Simulation summary

formula, system, method, remark, result
Al(CH3)3* fragmentation step giving Al(CH3)2* + CH3* on a RuAl(110) slab with an Al/Ru mixed termination, -, r2SCAN+rVV10//rev-vdW-DF2, the same calculation in rev-vdW-DF2 missed its lab check; the slab's lower magnetic state isn't used; further bonds break past the saddle, E_a from the adsorbed reactant 0.11 eV; transition-state energy referenced to the vapour-phase reactant -2.05 eV
"loss of one H atom from adsorbed CH3C(CH2)CH3 to the surface, forming CH3C(CH2)CH2* and H*, on Al-terminated NiAl(100)", -, rev-vdW-DF2, this method missed its lab check, E_a from the adsorbed reactant 1.05 eV; transition-state energy referenced to the vapour-phase reactant -0.55 eV
surface reaction CCHCHCHCC_ads → CCCHCHCC_ads + H_ads on single-crystal Ir(100), -, r2SCAN+rVV10//rev-vdW-DF2, the same calculation in rev-vdW-DF2 missed its lab check, E_a from the adsorbed reactant 0.42 eV
surface step SiH3Cl* → SiH2Cl* + H* on the Ni termination of δ-Ni2Si(100) (cell axes b < a < c) covered beforehand with 5.7 CO per nm², 1.05 nm² cell, rev-vdW-DF2, "this method missed its lab check on clean surfaces' barriers; the layer rearranges into a higher form than its reference, and a lower one may exist; it may split as it lands", E_a from the adsorbed reactant 0.04 eV
dissociation of adsorbed Ta(CH3)2(NH)Cl to adsorbed Ta(CH3)(NH)Cl and CH3 on N-terminated ε-TaN(10-11), -, RPBE//rev-vdW-DF2, -, E_a from the adsorbed reactant 0.63 eV
reaction SiN(CH3)2* → N(CH3)2* + Si* on Ru/Si-terminated CsCl-type RuSi(110) precovered with 6.2 C per nm², 0.97 nm² cell, r2SCAN+rVV10//rev-vdW-DF2, "the same calculation in rev-vdW-DF2 missed its lab check on clean surfaces' barriers; the surface itself rearranges; the layer rearranges into a higher form than its reference, and a lower one may exist; an adsorbed state may be short-lived; the saddle has no imaginary mode on a rigid slab; may include a further rebuilding of the surface; the barrier may be too low, as DFT didn't follow the whole path; the saddle is mainly another motion than the bond's breaking", E_a from the adsorbed reactant 1.05 eV
reaction (Cp)* → cyclo[CCHCHCHCH]* + H* on Co/Si-terminated CoSi(100) precovered with 15.4 Si per nm², 1.17 nm² cell, RPBE//rev-vdW-DF2, "the surface itself rearranges; the layer rearranges into a higher form than its reference, and a lower one may exist", "E_a from the adsorbed reactant 1.74 eV; reverse activation energy relative to the separately adsorbed products 1.40 eV; coverage-induced shift of the transition-state energy from its clean-surface value, both relative to the gas phase -0.09 eV"
(CH3)2NNH2* → N(CH3)2* + NH2* on NH-precovered Rh(111) (7.9 NH/nm²), 1.01 nm² cell, rev-vdW-DF2, "this method missed its lab check on clean surfaces' barriers; the layer rearranges into a higher form than its reference, and a lower one may exist", E_a from the adsorbed reactant 1.30 eV; transition-state energy referenced to the vapour-phase reactant 0.65 eV
the reaction CC(O)CHC(CF2)O* → CC(O)CHC(CF)O* + F* on Al/Cu-terminated η2-CuAl(001) (axes b < c < a), -, rev-vdW-DF2, this method missed its lab check; the surface itself rearranges, E_a from the adsorbed reactant 0.18 eV
dissociation of adsorbed BH2OC(CH3)(CHC(CH3)(O)) into adsorbed BHOC(CH3)(CHC(CH3)(O)) and an adsorbed H atom on the (111) surface of Mo, -, optB88-vdW//rev-vdW-DF2, "the same calculation in rev-vdW-DF2 missed its lab check; a lower, chelated state may have been missed", E_a from the adsorbed reactant 0.07 eV
"Mo3Si(110) surface reaction SiH4* → SiH3* + H* (Si-terminated slab, 17.7 at./nm² of preadsorbed Si)", 1.35 nm² cell, r2SCAN+rVV10//rev-vdW-DF2, the same calculation in rev-vdW-DF2 missed its lab check on clean surfaces' barriers; the saddle has no imaginary mode on a rigid slab; the search may have missed a lower arrangement of the layer, E_a from the adsorbed reactant 0.80 eV; transition-state energy referenced to the vapour-phase reactant 0.48 eV
the reaction CH3CHC* → CH2CHC* + H* on Al/Cu-terminated θ-CuAl2(101), -, rev-vdW-DF2, this method missed its lab check, E_a from the adsorbed reactant 1.38 eV
the reaction SiHI3* → SiHI2* + I* on Si-terminated HfSi(210) (axes b < c < a), -, r2SCAN+rVV10//rev-vdW-DF2, the same calculation in rev-vdW-DF2 missed its lab check; an adsorbate has partly split; it probably has a faster way to split; further bonds break past the saddle, E_a from the adsorbed reactant 0.07 eV
"MoSi2(110) surface step SiFI2(a) → SiI2(a) + F(a) (tetragonal phase, Mo/Si-terminated)", -, optB88-vdW//rev-vdW-DF2, the same calculation in rev-vdW-DF2 missed its lab check, E_a from the adsorbed reactant 1.40 eV
Al(iPr-amd)(C2H5)* → Al(C2H5)* + iPr-amd* on Al-terminated Ni2Al3(10-11), "iPr-amd: N,N'-diisopropylacetamidinate", r2SCAN+rVV10//rev-vdW-DF2, the same calculation in rev-vdW-DF2 missed its lab check, E_a from the adsorbed reactant 1.28 eV
the reaction CO* → C* + O* on Si-terminated NbSi2(10-12) precovered with 11.7 O per nm², 1.53 nm² cell, rev-vdW-DF2, "this method missed its lab check on clean surfaces' barriers; the surface itself rearranges; the layer rearranges into a higher form than its reference, and a lower one may exist; the layer has a lower arrangement that the search missed; may include a further rebuilding of the surface", E_a from the adsorbed reactant 0.34 eV